Calculated properties

crystal & system & theory & ionization potential [eV] \\
\hline
cubic Rb$_2$S & (331) slab, Rb termination above S, from the bulk band edges & HSE & 3.87 \\